Calculated properties

Formula & System & Functional & Remark & ΔSBH_n (top interface, relative to unmodified) [eV] \\
\hline
shorted thin-film capacitor of wurtzite-structured Al$_{0.67}$Sc$_{0.33}$N(0001) with Ti-terminated TiN(111) as top and bottom electrodes & 8 cation planes thick, ordered alloy with zigzag chains of the rarer cation, rock-salt TiN strained to fit the film, single domain, with Al in place of the metal of the electrode's first plane at its top interface, polarized away from the top interface & TASK on r2SCAN+rVV10 geometries & not checked against measurements; the electrode is strained by up to 5.6%; an interface reacted & -0.08 \\
zero-bias MIM junction of FE Hf$_{0.5}$Zr$_{0.5}$O$_{2}$(001) (Pca2_1) with Mo(110) on both sides & 8 cation planes, ordered alloy, bcc Mo strained to fit the film, single-domain abrupt model, P vs cubic fluorite, top-interface electrode layer of Pt instead of Mo, P↓ away from the top & LDA on r2SCAN+rVV10 geometries & not checked against measurements; an electrode reconstructed & 0.61 \\
w-Al$_{0.67}$Sc$_{0.33}$N(0001) capacitor (Mo(110) electrodes, shorted, V = 0) & 8 cation planes thick, ordered alloy with zigzag chains of the rarer cation, bcc Mo strained to fit the film, abrupt single-domain model, with Ta in place of the metal of the electrode's first plane at its top interface, polarized away from the top interface & LDA on r2SCAN+rVV10 geometries & not checked against measurements & -0.26 \\